DFT results

* the gas-phase reaction P(NMe2)3 + H2O → P(NMe2)2(OH) + HNMe2: PBE0-D3(BJ) (remark: not checked against measurements; the barrier from the reactants' complex may be much higher) Δ‡H (one step, 298 K, from separated reactants) 119.4 kJ/mol, activation entropy at 298 K and 1 bar for a single step, relative to separated reactants -167 J/(mol K)
* Si0.5Ge0.5(100)-(2×1), with one H on each dimer atom, N atom (in N2, which has no bond to the surface; bonded to N; one of 2 alike) of reacted N2O (split into N2 (with no bond to the surface) and O (on Si)), coverage 0.82 per nm²: PBEsol ΔSCF on r²SCAN+rVV10 geometries (remark: one random arrangement of the alloy; other products may be lower; less sure, as electrons probably drifted into a level that the hole pulls down; a charge-transfer final state, so the main line may lie higher) N 1s XPS peak position on a binding-energy scale zeroed at the adsorbate-free surface's vacuum level and calibrated with one measured line 405.71 eV